| formula | symmetry | system | theory | remark | result |
|---|---|---|---|---|---|
| Hf₃RhCo₂(110) slab | P4/mmm | 8.9 Å film | DFT-PBEsol | - | work function φ 4.06 eV |
| Fe2PtPdNi2 | P4/mmm | (110) surface, 11.1 Å film | DFT-r2SCAN | - | surface formation energy 2.01 J/m^2 |
| Sc₄SiPS₂ | - | (100) surface slab, about 10 Å thick, with Al for the outermost Sc | DFT-r2SCAN | doubtful | electronic density of states near the Fermi level (within about 0.2 eV) 0.222 states/eV per atom |
| Mn₃Ni(100) slab | I4/mmm | 8.7 Å film | DFT-PBEsol | doubtful | calculated band gap 0.00 eV |